First-principles data

Nb2NiSi2 (Immm, no. 71)
functional: MACE-MPA-0 (machine-learned potential)
remark: without LO-TO splitting
highest optical phonon frequency at Γ: 392 cm⁻¹

AlO6Sr2W (Fm-3m, no. 225)
functional: DFT (LDA)
E_f: -3.29 eV atom⁻¹

Ba2CoLi2O2Se2 (I4/mmm, no. 139)
functional: DFT-PBEsol
lowest Γ-point phonon frequency excluding acoustic modes (imaginary reported as negative): 74.52 cm⁻¹

Mg2SO (Cmmm), +3.6% shear strain between [010] and [100]
functional: r2SCAN+D3(BJ)-ATM
computed band-gap energy: 2.85 eV

AgHS (Aem2, no. 39), -1.5% isotropic strain within the (100) plane
functional: r2SCAN+D3(BJ)
remark: doubtful: it relaxed to a cell whose proportions differ from the given one's by over 8%
E_strained − E_unstrained: 0.229 meV per atom
mean biaxial stress (tension positive): -0.119 GPa

AlInS2 (R-3m)
functional: DFT (LDA)
remark: doubtful: it includes the strain energy of another functional's geometry
E_f: -0.85 eV atom⁻¹

BaGe2PdSi (I4mm, no. 107), +3% isotropic strain within the (100) plane
functional: DFT-HSE06
remark: without LO-TO splitting
highest optical phonon frequency at Γ: 264 cm⁻¹

ordered GdNiGe0.5Si0.5 (P-6m2, no. 187)
functional: DFT-HSE06
magnetization M: 2.56 μ_B/atom

AsNbO6Sn (P312, no. 149)
functional: DFT-HSE06
lowest Γ-point phonon frequency excluding acoustic modes (imaginary reported as negative): -209.7 cm⁻¹

ordered Mg0.5Cd0.25Zn0.25S (I-42m, no. 121)
functional: r2SCAN+D3(BJ)
electron band mass: 0.24 m₀

Al4CuInO8 (F-43m, no. 216)
functional: DFT-r2SCAN
remark: doubtful: the gap is so narrow that the bands may be inverted
electron band mass: 0.35 m₀

V6RhGa (Pm-3)
functional: rSCAN
electronic density of states near the Fermi level (within about 0.2 eV): 0.976 states/eV per atom

Cl2Cs2I2Mg (I4/mmm, no. 139), -0.75% strain applied along the [100] axis
functional: DFT-PBEsol
E_strained − E_unstrained: 0.158 meV per atom
σ_uniaxial (tensile > 0): -0.171 GPa

corundum vanadium trioxide (R-3c, no. 167), (10-10) plane strained biaxially by -3%, remaining dimensions unchanged
functional: DFT-HSE06
maximum site-projected spin moment: 1.632 μ_B
measured: unstrained V2O3 (R-3c): ordered moment 1.2 μB (for V)

Hg2PbS4Zn (I-42m, no. 121), lattice parameters set to CdHg2ZnS4 values
functional: DFT-r2SCAN
lowest Γ-point phonon frequency excluding acoustic modes (imaginary reported as negative): -33.76 cm⁻¹

AuCoO2 (R-3m, no. 166)
functional: DFT-r2SCAN
GH: 74.55 GPa
Hill-averaged Young's modulus: 200.4 GPa
c11: 333.8 GPa
c12: 123.2 GPa
c13: 145.2 GPa

A15 GeMo3
functional: r2SCAN+SOC
volume: 15.0 Å³/atom

AuBaSbSr (F-43m, no. 216)
functional: rSCAN
volume: 33.2 Å³/atom

ordered Sc0.25Ga0.5Al0.25N (P-4m2, no. 115), -1% isotropic strain within the (110) plane
functional: PBE0
computed band-gap energy: 4.24 eV

chalcopyrite magnesium silicon arsenide, -3% isotropic strain within the (110) plane
functional: DFT (LDA)
E_strained − E_unstrained: 12.33 meV per atom
mean biaxial stress (tension positive): -2.734 GPa

CsGeIO6 (P312, no. 149)
functional: SevenNet-0 (machine-learned potential)
E_f: -1.13 eV atom⁻¹

Al3Pd4 (Immm, no. 71)
functional: AM05
electronic density of states near the Fermi level (within about 0.4 eV): 0.378 states/eV per atom

Hf2ZrAl3 (Cmmm)
functional: r2SCAN+rVV10
electronic density of states near the Fermi level (within about 0.2 eV): 0.672 states/eV per atom

HfZrSnC (P-6m2)
functional: DFT-PBEsol
electronic density of states near the Fermi level (within about 0.2 eV): 0.385 states/eV per atom
GH: 94.06 GPa
Hill-averaged Young's modulus: 231.8 GPa
c11: 259.2 GPa
c12: 64.22 GPa
c13: 98.20 GPa

IrTi4Zn (P4/mmm, no. 123)
functional: DFT-HSE06
electronic density of states near the Fermi level (within about 0.2 eV): 0.389 states/eV per atom
GH: 95.28 GPa
Hill-averaged Young's modulus: 237.3 GPa
c11: 311.1 GPa
c12: 72.37 GPa
c13: 121.4 GPa

Y2Cu2Zn (Immm)
functional: OFR2
remark: doubtful: it includes the strain energy of another functional's geometry
E_f: -0.28 eV atom⁻¹

VNbN2 (Pmm2), on the lattice of TaNbN2
functional: DFT-r2SCAN
mean nearest-neighbour distance: 2.220 Å
mean bond length between the V site and its 6 nearest neighbours: 2.212 Å

CInV2 (P6_3/mmc, no. 194)
functional: RPA@r2SCAN
E_f: -0.41 eV atom⁻¹

ordered In0.25Ga0.25Al0.5Sb (Amm2, no. 38)
functional: DFT-PBEsol
E_f: -0.10 eV atom⁻¹

As2Ga7P4Sb (R3m, no. 160)
functional: DFT-PBEsol
volume: 21.9 Å³/atom

AuCsKSb (P2_1/m, no. 11), pressure: 2 GPa
functional: DFT-r2SCAN
remark: doubtful
average high-frequency dielectric constant: 6.923
directionally averaged long-wavelength refractive index: 2.631

AgCd2Se4Tl (I-42m, no. 121)
functional: DFT-PBEsol
volume: 28.3 Å³/atom